DFT results

[r2SCAN+rVV10//rev-vdW-DF2] MoSi₂(110) surface step MoCl₂(a) → MoCl(a) + Cl(a) (tetragonal phase, Mo/Si-terminated) (remark: the same calculation in rev-vdW-DF2 missed its lab check): activation energy (Ea) relative to the adsorbed reactant state = 1.15 eV
[optB88-vdW//rev-vdW-DF2] MoOI₃* → MoI₃* + O* on Mo(110) (remark: the same calculation in rev-vdW-DF2 missed its lab check; further bonds break past the saddle): activation energy (Ea) relative to the adsorbed reactant state = 0.07 eV
[r2SCAN+rVV10//rev-vdW-DF2] CHC* → C2* + H* on Ru(0001) already carrying 3.9 × 10¹⁴ O adatoms/cm², 1.02 nm² surface supercell (remark: the same calculation in rev-vdW-DF2 missed its lab check on clean surfaces' barriers; the layer rearranges into a higher form than its reference, and a lower one may exist): activation energy (Ea) relative to the adsorbed reactant state = 1.47 eV, reverse activation energy relative to the separately adsorbed products = 0.75 eV, transition-state destabilization relative to the clean surface, both energies referenced to the gas (positive = less stable) = 0.91 eV
[rev-vdW-DF2] Si₃H₈* → SiH₃SiH₂SiH₂* + H* on Si-terminated CoSi₂(111) with 16.1 Si/nm² preadsorbed, 1.12 nm² surface supercell (remark: this method missed its lab check on clean surfaces' barriers): activation energy (Ea) relative to the adsorbed reactant state = 0.57 eV, reverse activation energy relative to the separately adsorbed products = 1.49 eV, ETS relative to the gas-phase reactant = 0.08 eV
[rev-vdW-DF2] splitting of Al(CH₂CHCH₂)Cl₂* into AlCl₂* + CH₂CHCH₂* on the mixed aluminum/cobalt-terminated CoAl(110) surface (remark: this method missed its lab check; the saddle has no imaginary mode on a rigid slab): activation energy (Ea) relative to the adsorbed reactant state = 0.00 eV, ETS relative to the gas-phase reactant = -2.99 eV
[r2SCAN+rVV10//rev-vdW-DF2] Al(N(CH₃)₂)(Cp)* → Al(Cp)* + N(CH₃)₂* on Al/Ir-terminated IrAl(110) (remark: the same calculation in rev-vdW-DF2 missed its lab check; the barrier may be far too high, as the path may not begin at the reactant's lowest pose): activation energy (Ea) relative to the adsorbed reactant state = 1.40 eV
[optB88-vdW//rev-vdW-DF2] reaction cyclo[CH2CH2CH2CHCHCH]* → chd* + H* on Si-terminated TiSi(210) (axes b < c < a), chd: 1,3-cyclohexadiene (remark: the same calculation in rev-vdW-DF2 missed its lab check): activation energy (Ea) relative to the adsorbed reactant state = 0.91 eV
[rev-vdW-DF2] reaction Ti(C6H6)* → Ti* + C6H6* on Si-terminated C49-TiSi2(021) (axes a < c < b) (remark: this method missed its lab check; only an estimate, as no saddle converged): activation energy (Ea) relative to the adsorbed reactant state = 2.22 eV
[r2SCAN+rVV10//rev-vdW-DF2] SiBr(CH₃)₃* → Si(CH₃)₃* + Br* on W(110) (remark: the same calculation in rev-vdW-DF2 missed its lab check): activation energy (Ea) relative to the adsorbed reactant state = 0.27 eV, ETS relative to the gas-phase reactant = -0.63 eV
[rev-vdW-DF2] *CNH → *CN + *H on the Si/Ti-terminated Ti₅Si₃(0001) facet (remark: this method missed its lab check; the program warned about an electronic state): activation energy (Ea) relative to the adsorbed reactant state = 1.04 eV
[r2SCAN+rVV10//rev-vdW-DF2] splitting of chemisorbed SiI₄ into adsorbed SiI₃ and an iodine adatom on Si-terminated TaSi₂(101̄2) (remark: the same calculation in rev-vdW-DF2 missed its lab check; it probably has a faster way to split): activation energy (Ea) relative to the adsorbed reactant state = 0.09 eV, ETS relative to the gas-phase reactant = -0.66 eV
[r2SCAN+rVV10//rev-vdW-DF2] decomposition of surface-bound CH₃F to CH₃* and F* on Ru/Si-terminated CsCl-type RuSi (110) (remark: the same calculation in rev-vdW-DF2 missed its lab check): activation energy (Ea) relative to the adsorbed reactant state = 1.18 eV, ETS relative to the gas-phase reactant = 0.87 eV
[r2SCAN+rVV10//rev-vdW-DF2] *CH₃ → *CH₂ + *H on the Al/Sc-terminated Al₃Sc(111) facet (remark: the same calculation in rev-vdW-DF2 missed its lab check): activation energy (Ea) relative to the adsorbed reactant state = 1.02 eV
[RPBE//rev-vdW-DF2] the reaction HCN* → CH* + N* on N-terminated ε-TaN(10-11) (remark: the barrier may be too low, as DFT didn't follow the whole path): activation energy (Ea) relative to the adsorbed reactant state = 2.03 eV, ETS relative to the gas-phase reactant = -0.42 eV
[RPBE//rev-vdW-DF2] elementary step CH₃NH₂* → CH₃* + NH₂* on Si-terminated PtSi(011) (b < a < c setting): activation energy (Ea) relative to the adsorbed reactant state = 1.81 eV, ETS relative to the gas-phase reactant = 0.91 eV
[optB88-vdW//rev-vdW-DF2] the reaction CHCHCCH* → CHCCHC* + H* on Ir(211) (remark: the same calculation in rev-vdW-DF2 missed its lab check): activation energy (Ea) relative to the adsorbed reactant state = 0.75 eV
[optB88-vdW//rev-vdW-DF2] splitting of chemisorbed AlH₂(CH₃) into adsorbed AlH(CH₃) and a hydrogen adatom on Al-terminated RuAl(100) (remark: the same calculation in rev-vdW-DF2 missed its lab check; the saddle has no imaginary mode on a rigid slab): activation energy (Ea) relative to the adsorbed reactant state = 1.11 eV, ETS relative to the gas-phase reactant = -1.28 eV
[rev-vdW-DF2] elementary step CH₂CCH* → CH₂* + CHC* on Si-terminated IrSi(011) (b < a < c setting) (remark: this method missed its lab check): activation energy (Ea) relative to the adsorbed reactant state = 1.39 eV
[r2SCAN+rVV10//rev-vdW-DF2] CCHCHCHCO* dissociation into CHCHCHC* and CO* on Rh(111) (remark: the same calculation in rev-vdW-DF2 missed its lab check; the slab's lower magnetic state isn't used): activation energy (Ea) relative to the adsorbed reactant state = 0.77 eV
[RPBE//rev-vdW-DF2] surface reaction SiH₂N(C(CH₃)(NCH(CH₃)₂))(CH(CH₃)₂)(ads) → SiHN(C(CH₃)(NCH(CH₃)₂))(CH(CH₃)₂)(ads) + H(ads) on CoSi(100) with Co/Si termination: activation energy (Ea) relative to the adsorbed reactant state = 0.28 eV
[r2SCAN+rVV10//rev-vdW-DF2] the reaction SiF2* → SiF* + F* on Si-terminated Mo5Si3(110) (remark: the same calculation in rev-vdW-DF2 missed its lab check): activation energy (Ea) relative to the adsorbed reactant state = 1.03 eV, ETS relative to the gas-phase reactant = -1.57 eV
[r2SCAN+rVV10//rev-vdW-DF2] *CH₂NC → *CH₂ + *CN on β-Mo₂N(001) (Mo/N-terminated) (remark: the same calculation in rev-vdW-DF2 missed its lab check; the program warned about an electronic state): activation energy (Ea) relative to the adsorbed reactant state = 1.23 eV
[optB88-vdW//rev-vdW-DF2] splitting of chemisorbed SiCl₃ into adsorbed SiCl₂ and a chlorine adatom on Si-terminated NiSi₂(111) (remark: the same calculation in rev-vdW-DF2 missed its lab check): activation energy (Ea) relative to the adsorbed reactant state = 0.93 eV
[r2SCAN+rVV10//rev-vdW-DF2] the reaction CH2CHCHC* → CHCHCHC* + H* on Al-terminated γ-TiAl(110) (remark: the same calculation in rev-vdW-DF2 missed its lab check; the slab's lower magnetic state isn't used): activation energy (Ea) relative to the adsorbed reactant state = 0.62 eV